| Crystal | System | Functional | Remark | Binding energy (positive if bound) relative to 2 free F atoms (Fermi level at mid-gap of amorphous ZrO2) [eV] |
|---|---|---|---|---|
| an O vacancy with added 2 F near the interface of amorphous ZrO2 on amorphous Al2O3 | 0.1 Å into the amorphous Al2O3 from interface 1 | hybrid DFT (HSE06) | one site in one model; the defect moves or rebonds away from this site; a lower structure may be missing; its depth differs with its charge; not checked against measurements | 7.33 |